formula, system, theory, remark, result
WO3 in the amorphous state, "reaction W-O + H2O → W-OH + H-O of one molecule with one W-O bond, single 1.76 Å bond picked for low TS energy, attacked W 5-fold coordinated by O, leaving O 2-fold coordinated by W, bond angle at that O 126°", r2SCAN+rVV10, "this method missed its lab check on reaction energies; a learned potential made the glass; other bonds change too; its cells are open ones, with large voids; the search is unsure in glasses with a metal", E(product) − E(empty glass) − E(free molecule) -1.19 eV
otherwise H-covered Si(001)-2×1 with rebonded SB steps, "reaction Br* + H* → HBr(g) (recombinative desorption) at two neighbouring rebonded atoms at a step's foot (Ge-Br and Ge-H), 4.73 nm² cell", rev-vdW-DF2//r2SCAN+rVV10, "not checked against measurements; a state with two lone dangling bonds may have a lower, spin-polarized form", reaction energy with products at infinite separation 2.40 eV
the reaction HCOOH* → COOH* + H* on Mo(110) precovered with 10.7 CO per nm², 1.12 nm² cell, r2SCAN+rVV10//rev-vdW-DF2, not checked against measurements, ΔrE for separately adsorbed species -0.58 eV
reaction Cu(Cp)* + H* → Cu* + CpH* on Al/Cu-terminated η2-CuAl(001) (axes b < c < a), -, rev-vdW-DF2, this method puts whole depositions too far uphill, ΔrE for separately adsorbed species -0.15 eV
chlorinated m-HfO2(-111) with 9.2 Cl/nm², "ligand transfer Cl* + H(Me2amd) → Me2amd* + HCl (Me2amd = N,N'-dimethylacetamidinate), which hands Me2amd to a top Hf atom (originally bonded to 4 O and 3 Cl), surface unit cell of 1.31 nm²", rev-vdW-DF2//r2SCAN+rVV10, not checked against measurements; a far lower form of the product probably exists; a surface atom is also pulled from its site; includes the strain of a crowded layer, "final-state energy before desorption, relative to the separated reactants 1.43 eV"
dissociation of adsorbed HCl into Cl* and H* on Ir(111) at a Cl precoverage of 7.8 nm⁻², 1.03 nm² surface supercell, rev-vdW-DF2, not checked against measurements; the search may have missed a lower arrangement of the layer, ΔrE for separately adsorbed species 0.00 eV
H-elimination step cyclo[CH2CH2CH2CH2CHCH]* → cyclo[CH2CH2CH2CHCHCH]* + H* on a RuAl(110) slab with Al/Ru termination, -, optB88-vdW//rev-vdW-DF2, not checked against measurements, ΔrE for separately adsorbed species -0.31 eV
Sc2O3 in the amorphous state, "reaction Sc-O + HF → Sc-F + H-O of one molecule with one Sc-O bond, for one 2.18 Å bond chosen for a low-energy transition state, attacked Sc bonded to 7 O, leaving O bonded to 4 Sc at 98°, 104° and 143° to that bond", rev-vdW-DF2 on r2SCAN+rVV10 geometries, the same calculation in r2SCAN+rVV10 missed its lab check on reaction energies; a learned potential made the glass; other bonds change too; the search is unsure in glasses with a metal; the molecule falls apart with no barrier; the attacked bond doesn't fully break, E(product) − E(empty glass) − E(free molecule) -1.04 eV
(101)-oriented alpha-cristobalite SiO2 with a silanol number of 4.9 OH/nm2 (all single silanols), "reaction O-Zr(NEtMe)3* + N2H4 → O-Zr(NEtMe)2(NHNH2)* + HNEtMe (co-reactant's ligand exchange; following O-H* + Zr(NEtMe)4 → O-Zr(NEtMe)3* + HNEtMe; the grafted Zr is bonded to one O and one OH of the surface), 1.63 nm² surface cell", RPBE//r2SCAN+rVV10, not checked against measurements; other bonds change too, "energy of reaction ΔEr (reactants and products both separated) -1.37 eV; reaction energy ΔE from non-interacting reactants to adsorbed products, desorption not included -0.40 eV"
"BSG (Si30B8O72, B:Si = 4:15)", "reaction Si-O + H2 → Si-H + H-O of one molecule with one Si-O bond, minimum from a search over such bonds", rev-vdW-DF2 on r2SCAN+rVV10 geometries, the same calculation in r2SCAN+rVV10 missed its lab check on reaction energies; the glass is a bond-switching model, E(product) − E(empty glass) − E(free molecule) 0.58 eV
reaction HCOOH* → HCO* + OH* on Ru(10-15) precovered with 1.2 dmpd per nm², "1.69 nm² cell, dmpd: 2,4-dimethylpentadienyl", RPBE//rev-vdW-DF2, not checked against measurements, ΔrE for separately adsorbed species -0.79 eV
Si(110) with one H on each top Si atom, "etch step Cl(g) → Cl (on the site's own Si), with the surface's Si-Si parted (the first reaction of Cl• near the Si-Si chain bond of (*Si)(*SiH)2SiCl), surface unit cell of 1.25 nm²", rev-vdW-DF2//r2SCAN+rVV10, not checked against measurements; without the halogen atom's spin-orbit coupling, E(product) − E(separated reactants) -1.70 eV
amorphous La2Si2O7, "reaction Si-O + HCl → Si-Cl + H-O of one molecule with one Si-O bond, at one 1.63 Å bond picked for a low product, with the attacked Si bonded to 4 O, and the leaving O to 1 Si and 3 La at angles of 86°, 89° and 155° to the bond", r2SCAN+rVV10, this method missed its lab check on reaction energies; a learned potential made the glass; other bonds change too; the search is unsure in glasses with a metal; the molecule falls apart with no barrier; includes a lasting rearrangement of the glass, E(product) − E(empty glass) − E(free molecule) -0.06 eV
fluorinated β-Ga2O3 (010) surface with an F coverage of 11.6 nm⁻², "ligand transfer F* + AlCl(CH3)2 → CH3* + AlFCl(CH3), which hands CH3 to a top Ga atom (originally bonded to 3 F and 2 O; already with 1 CH3 in place of as many F), surface unit cell of 1.37 nm²", HSE06-D3(BJ)//r2SCAN+rVV10, "not checked against measurements; the ligand ends on another atom; the surface is metastable, as it has a lower form", reaction energy from the most stable bound state found to the separated products 2.01 eV
clean Al-adatom AlN(000-1)-(2×2) surface, "reaction GeH4(g) → GeH3* + H* (dissociative adsorption; GeH3 goes to the Al adatom and H to the N rest atom) at an adatom and the nearest rest atom (bare Al and bare N), surface cell area 1.00 nm²", rev-vdW-DF2//r2SCAN+rVV10, not checked against measurements; other bonds change too; the product isn't quite the equation's, energy of the product relative to the separated reactants -1.98 eV
otherwise clean Ge(001)-2×1, "reaction F* + H* → HF(g) (recombinative desorption) at facing atoms of two dimer rows (Ge-F and Ge-H), 2.56 nm² cell", RPBE//r2SCAN+rVV10, not checked against measurements, "reaction energy with products at infinite separation 0.74 eV; E_rxn, adsorbed final state, no desorption 0.64 eV; E_des (product) 0.10 eV"
ALD surface step H2O2* + Cl* → OOH* + HCl* on Rh(111) with 6.0 nm⁻² of preadsorbed Cl, 1.01 nm² surface supercell, rev-vdW-DF2, not checked against measurements; an adsorbed state may be short-lived, ΔrE for separately adsorbed species 0.96 eV
GeSe in the amorphous state, "reaction Ge-Se + HCl → Ge-Cl + H-Se of one molecule with one Ge-Se bond, single 2.55 Å bond picked for low TS energy, attacked Ge 2-fold coordinated by Se, leaving Se 2-fold coordinated by Ge, bond angle at that Se 107°", rev-vdW-DF2 on r2SCAN+rVV10 geometries, the same calculation in r2SCAN+rVV10 missed its lab check on reaction energies; a learned potential made the glass; the attacked bond doesn't fully break, E(product) − E(empty glass) − E(free molecule) 0.10 eV
reaction HfCp(NH)Cl* → HfCpNCl* + H* on Hf/N-terminated HfN(100), -, RPBE//rev-vdW-DF2, this method puts whole depositions too far uphill, ΔrE for separately adsorbed species 0.32 eV
InN(0001) with co-adsorbed H on surrounding sites, "reaction CH3* + H* → CH4(g) (recombinative desorption) at two neighbouring top atoms (In-CH3 and In-H), H coverage of 3/4 monolayer, surface supercell of 1.30 nm²", HSE06-D3(BJ)//r2SCAN+rVV10, not checked against measurements, reaction energy with products at infinite separation 0.60 eV
amorphous SiBCN containing 8 atomic percent hydrogen (modeled as Si28B24N54C8H10), "reaction B-N + CH3OH → B-OCH3 + H-N of one molecule with one B-N bond, one scissile bond of 1.46 Å, chosen for a low-energy TS, B under attack linked to 2 N and 1 C, leaving-group N linked to 1 B and 2 Si at 109° and 114° to the scissile bond", PBE0-D3(BJ) on r2SCAN+rVV10 geometries, the same calculation in r2SCAN+rVV10 missed its lab check on reaction energies; the glass is a bond-switching model; this glass's gap and easiest reactions may be those of defects; the attacked bond doesn't fully break, E(product) − E(empty glass) − E(free molecule) -0.96 eV
"NiCl* + * → Ni* + Cl* on Al-terminated Ni2Al3(10-11), with * a surface site", -, optB88-vdW//rev-vdW-DF2, this method puts whole depositions too far uphill, ΔrE for separately adsorbed species 0.11 eV
adsorbate-free Pt(111), "reaction ZnEt* → Zn* + Et* (further dissociation; following ZnEt2 → ZnEt* + Et*; the grafted Zn is bonded to three Pt of the surface), surface cell area 1.07 nm²", rev-vdW-DF2//r2SCAN+rVV10, not checked against measurements; its electronic state is in doubt, energy change of the reaction -0.06 eV
6-fold site of α-AlF3(01-12), "ligand transfer F* + Sn(acac)2 → acac* + SnF(acac), which hands acac to a top Al atom (originally bonded to 6 F), surface unit cell of 1.92 nm²", r2SCAN+rVV10, not checked against measurements; the product has a lower form, reaction energy at infinite separation of both reactants and products -1.02 eV; reaction energy of the product desorption step 2.77 eV